When neodymium metaphosphate (C222₁, no. 20) is calculated with DFT-r2SCAN, the bulk modulus is 76 GPa.
When β-GeS2 (P21/c) is calculated with r2SCAN+rVV10, the bulk modulus is 15 GPa. In the lab, GeS2 (amorphous) shows a bulk modulus of 13.5 GPa.